Calculated properties

PBEsol with a finer k-mesh on r2SCAN+rVV10 geometries run on short-circuited metal-insulator-metal stack (metal: Mo(110), insulator: wurtzite Al0.67Sc0.33N(0001)), 8 cation layers, cation-ordered alloy with the minority species in zigzag chains, body-centered cubic Mo strained into lattice match with the film, sharp-interface monodomain model (remark: the same calculation in r2SCAN+rVV10 missed its lab check; includes any change in the interface's bonding) finished: ΔΦB for electrons (P away from electrode − P toward electrode) = -0.33 eV
transition-state theory on r2SCAN+rVV10 run on otherwise bare Si(001)-(2×1) with one Ge atom immediately beneath the site, reaction BH2* → BH* + H* (decomposition of an adsorbed fragment; the group's H moves to a surface Si atom that is three or more bonds from its site, and its B atom bonds to a surface Si atom that is two bonds from its site) at the two atoms of one dimer (Si-BH2 and Si-H), surface cell area 2.36 nm² (remark: this method missed its lab check on barriers; a spin crossing wasn't calculated; a structure isn't fully relaxed; the path was followed in a higher electronic state; the surface rearranged as it relaxed) finished: log k (base 10, s⁻¹), 400 °C = -0.5, log k (base 10, s⁻¹), 600 °C = 2.7, log k (base 10, s⁻¹), 800 °C = 4.8, log k (base 10, s⁻¹), 1000 °C = 6.2
rev-vdW-DF2//r2SCAN+rVV10 run on atomic N adsorbed on α-cristobalite SiO2(101) with 4.9 F per nm², coverage of 0.61 nm⁻² (remark: not checked against measurements; at best metastable, as a reacted form is lower in r2SCAN+rVV10; a bond of the surface opens) finished: E_ads (negative for stable adsorption) = -0.56 eV, E(adsorbate/surface) − E(surface) − ½E(N2) = 4.59 eV
ωB97M-V//ωB97X-D3(BJ) run on gaseous SnBr3I, name: tribromoiodotin finished: Br 4p character of the added electron's orbital in the geometry-optimised anion = 33 %, Sn 5s character of the added electron's orbital in the geometry-optimised anion = 32 %, I 5p character of the added electron's orbital in the geometry-optimised anion = 26 %, Sn 5p character of the added electron's orbital in the geometry-optimised anion = 6 %, RMS radius of the excess-electron orbital in the relaxed anion = 2.7 Å
ωB97X-D3(BJ) run on the gas-phase abstraction RhCl(PF3)2 + SiCl3 → Rh(PF3)2 + SiCl4 finished: ΔrS(298 K, 1 bar) = -12.3 J/(mol K), ZPE contribution to the enthalpy of reaction = -0.8 kJ mol⁻¹
HSE06-D3(BJ)//r2SCAN+rVV10 run on H-saturated Si(100)-(2×1) dimer surface, one H per dimer atom, reaction Si-H* + Ir(acac)3 → Si-Ir(acac)2* + Hacac (ligand exchange on a hydrogen-ended surface), surface cell area 1.18 nm² (remark: not checked against measurements; crowded by its periodic images) finished: barrier height referenced to the adsorbed state = 1.92 eV, reverse activation energy from the adsorbed products = 1.53 eV, overall energy barrier including desorption (largest rise from any state to a later one) = 1.92 eV
r2SCAN+rVV10 + transition-state theory with a kT/h prefactor run on regular Hf-O bonding site near the all-amorphous interface of HfO2 on In2O3, 2.0 Å into the amorphous HfO2 from interface 1, total charge 0, reaction: among the atoms of Hf-O + HF, a step that breaks O-H and forms O-H (remark: one path at one site in one model; a more direct path may be much lower; not checked against measurements) finished: log10(k_forward [s⁻¹]), ZPE included, at 125 °C = 4.0, log10(k_forward [s⁻¹]), ZPE included, at 400 °C = 7.9, base-10 logarithm of the reverse rate constant (s⁻¹) including zero-point energy at 125 °C = 10.4, base-10 logarithm of the reverse rate constant (s⁻¹) including zero-point energy at 400 °C = 11.7
r2SCAN+rVV10 run on hydroxylated monoclinic HfO2(-111) slab with a terminal OH density of 2.3 nm⁻² and a bridging OH density of 2.3 nm⁻², reaction aniline → NHPh* + H* (by N-H scission), 1.31 nm² surface unit cell (remark: the reference surface relaxed to a lower form; the surface rearranged as it relaxed) finished: qB(reacting Hf, TS) from Bader charge analysis = 2.72 e, qB(reacting O, TS) from Bader charge analysis = -1.24 e, qB(reacting N, TS) from Bader charge analysis = -1.30 e, qB(reacting H, TS) from Bader charge analysis = 0.60 e
rev-vdW-DF2 run on Ru(0001) with adsorbed CFC(O)O finished: shortest adsorbate-to-substrate O–Ru bond distance = 2.00 Å, shortest adsorbate-to-substrate C–Ru bond distance = 2.08 Å, max. O-C bond length (adsorbate) = 1.34 Å, intra-adsorbate C–C bond length = 1.51 Å, adsorbate C–F bond length = 1.42 Å
r2SCAN ΔSCF run on non-crystalline In–Ga–Zn oxide with [In]:[Ga]:[Zn] = 1:2:1, Ga atom (neighbours O at 1.85, 1.86 and 1.93 Å; H at 1.54 Å; nearest metal Ga at 2.86 Å; 1.54 Å from the defect) at interstitial H (charge -1; as H on metal; nearest metals Ga at 1.5 Å, Ga at 2.7 Å, In at 2.8 Å, Ga at 3.0 Å and Ga at 3.0 Å) (remark: not checked against measurements; a learned potential made the glass; usually not the lowest form at this charge; includes a lasting rearrangement of the glass; without the cell's charged background, about 0.2 eV higher per unit of positive charge) finished: core-electron binding energy shift ΔCEBE of Ga 2p from the Ga mean in the defect-free film = -0.59 eV
r2SCAN+rVV10 run on hydroxylated (0001) slab of wurtzite ZnO (bridging OH: 5.6 nm⁻²), O atom (in HOZn; bonded to H and Zn, and to Zn of the surface; accepting an H bond from O) of the adsorbed product of the step O-ZnEt* + H2O → O-Zn(OH)* + C2H6 (earlier: ZnEt2 binds at O-H and loses Et as C2H6), surface coverage 0.92 nm⁻² (remark: the slab has an unscreened polarization field; the product may have lower forms) finished: length of the O–H bond = 0.97 Å, length of the O–Zn bond = 1.95 Å, adsorbate–substrate bond distance d(O–Zn) = 2.04 Å, H···A hydrogen-bond length (accepted from O) = 2.17 Å, vertical position with respect to the top non-H surface atom prior to adsorption = 0.7 Å
ωB97M-V//ωB97X-D3(BJ) run on gas-phase dissociation PH(SiH3)⁺ (rearranged) → PH + SiH3⁺ (remark: not checked against measurements) finished: energy change on dissociation at 0 K = 3.22 eV